Simulation summary

Within r2SCAN meta-GGA, Al₆RhTi (P4/mmm) is found to have a density of states within about 0.2 eV of the Fermi energy of 0.264 states/eV per atom.

MgCdZn2Se2S2 (C2) (-2.25% biaxial strain in the (001) plane, other dimensions held) was studied in r2SCAN meta-GGA, where its min. optical phonon freq. at Γ (imag. as negative) equals 62.12 1/cm.